Computed values

r2SCAN shifted to the HSE06 gap run on Ag2AlAsS4 [P1] finished: n(0) = 2.55, electronic contribution to the dielectric constant = 6.51, refractive index n (λ = 589 nm) = 2.79, optical anisotropy Δn in the long-wavelength limit = 0.139, birefringence at 589 nm = 0.197, optical absorption edge at 1 μm⁻¹ (direct transitions only) = 2.78 eV
r2SCAN+rVV10 shifted to the HSE06 gap run on F7Sb2 [P2_1/m] finished: refractive index at 589 nm for light polarized at 31° to a = 1.62, refractive index at 26° from [001] at a wavelength of 589 nm = 1.69, real part of the refractive index for E ∥ b at 589 nm = 1.70
r2SCAN+rVV10 run on SrYbI4 [P2/m] finished: V/N = 42.5 Å³/atom
r2SCAN run on Ba3Sr5 intermetallic [Cmmm] finished: calculated E_gap = 0.00 eV
r2SCAN run on TiCrPt6 intermetallic [P4/mmm] finished: real relative permittivity (n² − k²) at 633 nm = -0.89, dielectric loss factor ε″ at 633 nm wavelength = 32
r2SCAN run on Cr2GeC [R-3m] finished: Ge NQCC (absolute value) = 89.4 MHz, highest ν_NQR(Ge) = 14.9 MHz, zz component of the C electric-field-gradient tensor in its principal axis system = 0.11 ×10²¹ V/m², η of the EFG at C = 0.00
r2SCAN+rVV10 run on Fr2ReBr6 (francium rhenium bromide) [Fm-3m] finished: magnetic moment = 0.00 μ_B/atom
r2SCAN run on K2O8RbScV2 [P-3m1] finished: density of states effective mass for electrons = 2.6 m0, N_C (300 K) = 1e+20 cm⁻³, splitting between the lowest and second-lowest conduction bands = 0.00 eV, effective mass of a hole (m*_h) = 3.0 m0, density of states effective mass of holes = 9.1 m0, N_v at 300 K = 6.8e+20 cm⁻³
r2SCAN run on AgMgO4P [P-1] finished: energy above hull (E_hull) = 0.0 meV per atom, atomisation energy per atom = 5.01 eV atom⁻¹, ρ = 4.64 g/cm3
r2SCAN run on La4CoAg2 [C2/m] finished: second-order elastic constant C11 = 44.0 GPa, second-order elastic constant C12 = 41.6 GPa, second-order elastic constant C13 = 24.4 GPa, second-order elastic constant C22 = 60.4 GPa, second-order elastic constant C23 = 38.8 GPa, second-order elastic constant C33 = 57.5 GPa
r2SCAN run on Mo2IrPt intermetallic [Pmmm] finished: real relative permittivity (n² − k²) at 633 nm = 0.54, dielectric loss factor ε″ at 633 nm wavelength = 41
r2SCAN run on ScMnAl5 intermetallic [P4/mmm] finished: Sc 3d PDOS at E_F (states/eV/Sc atom) = 0.48, Mn 3d PDOS at E_F (states/eV/Mn atom) = 0.94, Al 3p PDOS at E_F (states/eV/Al atom) = 0.23
r2SCAN run on TmAuAl intermetallic [Pnma] finished: V/N = 20.0 Å³/atom
r2SCAN run on Al2O9P2Rb2 [P-1] finished: second-order elastic constant C11 = 75.4 GPa, second-order elastic constant C12 = 5.5 GPa, second-order elastic constant C13 = 16.7 GPa, second-order elastic constant C22 = 102 GPa, second-order elastic constant C23 = 13.7 GPa, second-order elastic constant C33 = 36.9 GPa
r2SCAN+U+rVV10 run on K3Mn2SnCl9 [P-3m1] finished: electron effective mass = 1.20 m0
r2SCAN+U run on Bi7Fe3Ti3O21 (bismuth iron titanium oxide) [Cm] finished: ρ = 7.84 g/cm3
r2SCAN+rVV10 run on HgSb2 (mercury antimonide) [Cmcm] finished: Fermi-level density of states g(E_F) in the presence of SOC = 0.36 per eV per atom
r2SCAN+rVV10 run on MnScInTe3 (manganese scandium indium telluride) [P2_1/m] finished: energy above hull (E_hull) = 38 meV per atom, atomisation energy per atom = 3.80 eV atom⁻¹, ρ = 5.39 g/cm3, formation energy per atom including spin-orbit coupling = -0.819 eV atom⁻¹
r2SCAN run on Sc3Au2Ga4 [C2/m] finished: d_NN(Ga–Ga) = 2.50 angstrom, Au–Ga nearest-neighbor distance = 2.54 angstrom, Sc–Ga nearest-neighbor distance = 2.87 angstrom, Sc–Au nearest-neighbor distance = 2.92 angstrom
r2SCAN run on KLiPuS3 (potassium lithium plutonium sulfide) [Cmcm] finished: magnetic moment = 0.67 μ_B/atom
r2SCAN run on Sc2MgTiO (scandium magnesium titanium oxide) [P4/mmm] finished: V/N = 16.9 Å³/atom
r2SCAN run on La2O12Se3 [C2/c] finished: effective hole mass along a direction tilted 11° from the normal to the a–b plane = 7.9 m0, hole effective mass at 11 degrees from the crystallographic a direction = 14 m0, m*_h,b = 38 m0
HSE06 run on Na2Cu(C5O5)2·6H2O [P-1] finished: calculated E_gap = 2.63 eV
r2SCAN+rVV10 shifted to the HSE06 gap run on C6H4MoN6O8Zn2 [I-42m] finished: n(0) = 1.70, electronic contribution to the dielectric constant = 2.90, refractive index n (λ = 589 nm) = 1.78, optical anisotropy Δn in the long-wavelength limit = 0.186, birefringence at 589 nm = 0.277, Abbe number = 11